Calculated properties

r²SCAN on r²SCAN+rVV10 geometries run on ordinary-density a-SiO2 constructed with a bond-switching algorithm, one H2 molecule (remark: the same calculation in r2SCAN+rVV10 missed its lab check on average over such films; the glass is a bond-switching model; in some cells what the saddle joins is unconfirmed) finished: 5-cell median of the bottleneck energy on the easiest permeation path through the glass, relative to the permeant in vacuum = 0.25 eV, diffusion energy barrier ΔE_diff (top of the easiest pathway through the glass, with the lowest-energy site as zero), median value for 5 cells = 0.31 eV
ωB97M-V without VV10//ωB97X-D3(BJ) run on gaseous GaH(OH)2, name: hydridodihydroxogallium finished: dipole moment μ = 1.83 D
r²SCAN+rVV10//rev-vdW-DF2 run on decomposition of adsorbed CCC(CH2)CO to adsorbed CH2CCC and adsorbed CO on the Ru(10-15) surface (remark: the same calculation in rev-vdW-DF2 missed its lab check) finished: activation barrier relative to the adsorbed reactant = 1.02 eV
LAK on r²SCAN geometries run on a-InGaZnO4 cooled at a rate of 270 × 10¹² K/s, Ga atom (bonded to 4 O at 1.80 to 1.91 Å) (the lower in coupling of 2 such), defect-free, quenched sample 1 (remark: such values missed their lab check; a learned potential made the glass; the sign means little, as η is near 1) finished: ⁷¹Ga C_Q = -17.6 MHz
PBEsol ΔSCF on r²SCAN+rVV10 geometries run on pristine iridium (111) substrate, surface Ir atom (bonded to 9 Ir, and to Si of the adsorbate; 0.1 Å above the adsorbate-free surface's top heavy atom) beside reacted SiCl4 (split into Cl3Si (on Ir) and Cl (on Ir)), coverage 0.98 per nm² (remark: its lab check passed, but had no case like this; other products may be lower) finished: binding energy Eb of the iridium 4f7/2 level with respect to the Fermi energy after calibration to one experimental line = 60.55 eV, XPS chemical shift of Ir 4f7/2 from the substrate component = -0.26 eV
rev-vdW-DF2 run on an adlayer of SiF on Mo(321), 1.11 nm² cell finished: Ē_f per adsorbate (θ = 0.9 nm⁻², zero of energy: HF(g), SiH4(g), H2(g)) = -3.01 eV, Ē_f per adsorbate (θ = 3.6 nm⁻², zero of energy: HF(g), SiH4(g), H2(g)) = -2.89 eV, Ē_f per adsorbate (θ = 5.4 nm⁻², zero of energy: HF(g), SiH4(g), H2(g)) = -2.79 eV, Ē_f per adsorbate (θ = 7.2 nm⁻², zero of energy: HF(g), SiH4(g), H2(g)) = -2.67 eV, Ē_f per adsorbate (θ = 9.0 nm⁻², zero of energy: HF(g), SiH4(g), H2(g)) = -2.58 eV, Ē_f per adsorbate (θ = 10.8 nm⁻², zero of energy: HF(g), SiH4(g), H2(g)) = -2.49 eV
r²SCAN+rVV10 run on substrate-free HfO2 film 3 cation layers thick, cut parallel to the (011) plane of the monoclinic P21/c crystal, bare (remark: this method missed its lab check) finished: expansion (+) or contraction (−) of the 1–2 cation layer spacing relative to bulk (numbering starts at the face with the higher vacuum level) = -7.6 %, expansion (+) or contraction (−) of the 2–3 cation layer spacing relative to bulk (numbering starts at the face with the higher vacuum level) = -4.4 %
r²SCAN+rVV10 run on amorphous Si3N4 surface with 4.3 NH2 nm⁻² and 4.3 NH nm⁻², reaction N-H* + HfCp(NMe2)3 → N-Hf(C5H5)(NMe2)2* + HNMe2 (HfCp(NMe2)3 = (cyclopentadienyl)tris(dimethylamido)hafnium) at a full inhibitor layer of butylamine (bound by BuNH2 → C4H11N*; 1.7 per nm²), less one molecule per cell,, 1.16 nm² cell (remark: not checked against measurements; a spectator ligand has slipped on or left its metal; its edge-sharing tetrahedra may be unusually reactive; one patch of a glass that a learned potential made; the slab has a lower form) finished: E(adsorbed products) − E(separated reactants) = -0.91 eV
LC-ωPBE-D3(BJ)/SMD//B3LYP-D4 run on Si–Ge bond cleavage in SiH2(OH)-GeH3 (a cluster model of SiGe) by HF in aqueous solution, 3 further explicit waters, etchant at 1 mol/L, associative path (remark: this method missed its lab check; ωB97M-V's barriers for Ge and SiGe are far above those from measured etch rates) finished: ΔG‡(25 °C, largest rise from reactants or any earlier minimum) = 81.9 kJ/mol, log10(k_Eyring/s⁻¹) per bond at 25 °C with 1 mol/L etchant = -1.6
r2SCAN run on vacancy-compensated Ca-doped Pca2₁ ZrO2, Ca on 3.12% of cation sites and vacancies on 1.56% of O sites, (001) film at +2% biaxial strain, one quasi-random Zr31CaO63 cell (remark: not checked against measurements) finished: mean static dielectric constant at fixed strain = 28.7, εzz^S (static, z along the film normal) = 31.0, average high-frequency dielectric constant ε∞ = 4.95, κ along the long axis a (static, fixed strain) = 22.7, static dielectric constant along b at fixed strain = 32.4, static dielectric constant parallel to the polarization axis c at constant strain = 31.0
r²SCAN with HSE06 band edges + a polaron self-interaction correction run on tetragonal lead titanate, Ni_Pb (remark: less sure for a partly filled d or f shell; the host's gap is unsure; this method missed its lab check) finished: transition level ε(+1/0) measured from the VBM = 0.99 eV, transition level ε(+1/0) measured down from the CBM = 2.06 eV
LAK on r²SCAN geometries run on amorphous In-Ga-Zn oxide (In:Ga:Zn = 2:1:1), 18 Ga atoms, defect-free, quenched sample 4 (remark: such values missed their lab check; a learned potential made the glass) finished: ⁷¹Ga C_Q magnitude averaged over all sites = 14.0 MHz, magnitude of the ⁷¹Ga quadrupole coupling constant C_Q averaged over the 11 atoms with 4 O nearest neighbors = 14.5 MHz, magnitude of the ⁷¹Ga quadrupole coupling constant C_Q averaged over the 6 atoms with 5 O nearest neighbors = 12.6 MHz
RPBE-D3//r²SCAN+rVV10 run on HBr on fluorinated anatase-phase TiO2(101) with terminal and bridging F densities of 5.2 and 5.2 nm⁻², coverage 0.86 per nm², intact (remark: not checked against measurements) finished: adsorption energy (negative if bound) = -0.20 eV
HSE06 on r²SCAN+rVV10 geometries run on Al/Ta co-substituted Hf0.5Zr0.5O2 (monoclinic, P21/c) with cation fractions of 6.25% and 6.25%, respectively, stress-free, one quasi-random Hf14Zr14Al2Ta2O64 cell (remark: not checked against measurements) finished: calculated E_gap (counting any defect levels) = 5.14 eV
r²SCAN+rVV10//rev-vdW-DF2 run on the reaction Rh(EtCp)(chd)(g) + 9/4 CH3OH(g) → Rh(s) + 13/2 C2H4(g) + 9/4 CO(g), chd: 1,3-cyclohexadiene (remark: this method missed its lab check, putting depositions too far uphill) finished: electronic energy of reaction = 5.64 eV, ΔG at 200 °C with each gas at 1 bar = 0.69 eV, ΔG at 300 °C with each gas at 1 bar = -0.22 eV, ΔG at 400 °C with each gas at 1 bar = -1.13 eV
PBE0-D3(BJ)//ωB97X-D3(BJ) run on CoOI → CoO + I (gas phase) (remark: not checked against measurements) finished: 0 K bond dissociation energy = 2.93 eV
r²SCAN+rVV10 run on NiAl(110) slab, initially bare, with H surface coverage of 26.0 atoms per square nanometre, 0.92 nm² cell (remark: a rebuilt layer, which a real surface needn't reach; this method missed its lab check on level shifts) finished: Φ = 4.62 eV, work function change upon surface modification = -0.25 eV
ωB97M-V/SMD//B3LYP-D4 run on hydrolytic Zr–N bond cleavage with H3O⁺ in acidic aqueous solution (oxidised zirconium nitride surface modelled as a Zr(OH)3-NH2 cluster), 3 further explicit waters, etchant at 1 mol/L, hydrolysis (remark: this method missed its lab check; the change with temperature is unreliable; the metal has fewer neighbors than in many solids, so may react far more easily than its film; the metal may hold too few waters; ωB97M-V's barriers on metals are below measured ones) finished: ΔG‡(80 °C, largest rise from reactants or any earlier minimum) = 54.9 kJ/mol, log10(k_Eyring/s⁻¹) per bond at 80 °C with 1 mol/L etchant = 4.8, ΔG‡(160 °C, largest rise from reactants or any earlier minimum) = 55.7 kJ/mol, log10(k_Eyring/s⁻¹) per bond at 160 °C with 1 mol/L etchant = 6.2
HSE06 run on N_O in a-Ga2O3, at an O site originally bonded to Ga at 1.83 Å, Ga at 1.93 Å, Ga at 1.95 Å (remark: a learned potential made the glass; not checked against measurements, and a related check on crystals missed; a single hole may be bound too weakly; one site in one model) finished: defect correlation energy U_eff = -0.44 eV
optB88-vdW on rev-vdW-DF2 geometries run on Si(100)-(2×1):H with one H per dimer Si, ordered monolayer of the alkene C14H28 (Si-H* + R-CH=CH2 → Si-CH2CH2R*, R = dodecyl), 3.38 molecules per nm², 2 per cell (remark: this kind of calculation missed its lab check; such changes were mostly too negative) finished: coating-induced work function change Δφ from the vacuum level shift under flat-band conditions = -0.71 eV
r²SCAN-D4//ωB97X-D3(BJ) run on the gas-phase dissociative ionization e⁻ + CHF2CF2CH2F → CHF2CF2CH2 + F⁺ + 2 e⁻, parent molecule: 1,1,2,2,3-pentafluoropropane finished: thermodynamic threshold (T = 0 K) = 22.02 eV
HSE06 run on interstitial H near the interface of Al2O3 on Si(001), 7.9 Å into the Si from interface 2, the lower (001) face of Si against Al2O3, bonded to 2 Si at charge +1, bonded to 1 Si at charge -1 (remark: one site in one model; this method missed its lab check) finished: isotropic part of the 29Si hyperfine tensor at the atom with the largest spin, charge state 0 = -141.8 MHz
r²SCAN+rVV10 run on one Mn atom on free-standing pristine monolayer 1H-MoTe2 (remark: not checked against measurements; a trap on the path costs more to leave) finished: through-sheet diffusion barrier from where the atom lands = 1.03 eV
PBEsol ΔSCF on r²SCAN+rVV10 geometries run on RuAl(110) (clean surface), surface Ru atom (bonded to 6 Al and 4 Ru, and to Ti of the adsorbate; 0.1 Å below the adsorbate-free surface's top heavy atom) beside intact adsorbed Ti(OMe)4, coverage 1.00 per nm² (remark: its lab check passed, but had no case like this; its calibration, in a metal, may not carry over) finished: binding energy Eb of the ruthenium 3d5/2 level with respect to the Fermi energy after calibration to one experimental line = 278.81 eV